First-principles data

silicon, complex formed by a substitutional In atom and an interstitial Fe atom, charge state +1, S = 2, approximately Cs symmetry by hybrid DFT (HSE06) → N↑ − N↓ summed over all Fe atoms 3.11 electrons, N↑ − N↓ summed over all In atoms 0.09 electrons, N↑ − N↓ summed over all Si atoms 0.81 electrons
monoclinic HfO2 (space group P21/c), Fe on Hf's site, charge -1, spin 5/2, about C1 symmetry by PBEsol on HSE06 geometries → N↑ − N↓ summed over all Fe atoms 4.05 electrons, N↑ − N↓ summed over all Hf atoms 0.06 electrons, N↑ − N↓ summed over all O atoms 0.88 electrons
gallium nitride, interstitial Fe atom, +1 charge state, S = 3/2, near-C3v symmetry by r2SCAN on HSE06 geometries → N↑ − N↓ summed over all Fe atoms 2.72 electrons, N↑ − N↓ summed over all Ga atoms 0.03 electrons, N↑ − N↓ summed over all N atoms 0.25 electrons
beta-silicon nitride (space group P6₃/m), Fe atom occupying a Si lattice site, Q = +1, S = 5/2, point group ~Cs by DD-PBE0 on HSE06 geometries (remark: a state with opposed spins is lower; not HSE06's ground state) → N↑ − N↓ summed over all Fe atoms 3.82 electrons, N↑ − N↓ summed over all N atoms 1.06 electrons, N↑ − N↓ summed over all Si atoms 0.12 electrons
anatase (titanium dioxide), Fe atom occupying a Ti lattice site, charge state -1, S = 5/2, approximately D_2d symmetry by r2SCAN on HSE06 geometries → N↑ − N↓ summed over all Fe atoms 4.15 electrons, N↑ − N↓ summed over all O atoms 0.70 electrons, N↑ − N↓ summed over all Ti atoms 0.15 electrons